Simulation summary

geikielite (magnesium titanate) in R-3, Mn on the Ti site, 1 out of 14
functional: TM
total magnetization of the cell: 3.003 Bohr magnetons
highest spin magnetic moment among all atomic sites: 2.685 Bohr magnetons

AgSe2NbO7 in Cmcm, Ga on the Se site, 1 out of 8
functional: r2SCAN+rVV10
total magnetization of the cell: 1 Bohr magnetons
highest spin magnetic moment among all atomic sites: 0.309 Bohr magnetons

laitakarite (Bi4Se3), Fe on the Bi site (3-fold site), 25% Fe substitution
functional: rev-vdW-DF2+U
remark: doubtful: the moment doesn't fit the electron count, so bands are partly filled on this k-mesh
total magnetization of the cell: 3.42 Bohr magnetons
highest spin magnetic moment among all atomic sites: 3.296 Bohr magnetons

MgZrCo in Cmcm, neutral vacant Zr site, calculated in a cell of 36 atoms
functional: r2SCAN
remark: doubtful
total magnetization of the cell: 5.598 Bohr magnetons

Ca3CuRhO6 in C2/c, neutral interstitial O, calculated in a cell of 44 atoms
functional: PBEsol
remark: doubtful: the moment doesn't fit the electron count, so bands are partly filled on this k-mesh
total magnetization of the cell: 1.693 Bohr magnetons
highest spin magnetic moment among all atomic sites: 0.483 Bohr magnetons

GeCu2O4 in C2/c, S on the O site, 1 out of 16
functional: mBEEF
total magnetization of the cell: 0.000 Bohr magnetons
highest spin magnetic moment among all atomic sites: 0.681 Bohr magnetons

h-gallium telluride, Co on the Ga site, 1 out of 16
functional: r2SCAN+D3(BJ)
total magnetization of the cell: 2.002 Bohr magnetons
highest spin magnetic moment among all atomic sites: 1.983 Bohr magnetons

2H-gallium phosphide, Te on the Ga site, 1 out of 18
functional: DD-PBE0
remark: doubtful
total magnetization of the cell: 1 Bohr magnetons

silver tricyanomethanide in Cm, Co on the Ag site, 1 out of 4
functional: LDA
total magnetization of the cell: 2 Bohr magnetons
highest spin magnetic moment among all atomic sites: 1.855 Bohr magnetons

SiO2 in P1, Au substituting for Si (site 2 of 4), 1 in 8
functional: PBEsol+SOC
total magnetization of the cell: 0.960 Bohr magnetons
highest spin magnetic moment among all atomic sites: 0.453 Bohr magnetons
magnitude of the largest atomic orbital magnetic moment: 0.099 Bohr magnetons

MnPbTeO6 in P312, neutral F interstitial defect, calculated in a cell of 27 atoms
functional: PBEsol
remark: not the ground state
total magnetization of the cell: 8 Bohr magnetons
highest spin magnetic moment among all atomic sites: 2.330 Bohr magnetons

Bi3InO6 in R-3, Zn on the In site (site 2 of 2), 1 out of 4
functional: r2SCAN
total magnetization of the cell: 1 Bohr magnetons
highest spin magnetic moment among all atomic sites: 0.077 Bohr magnetons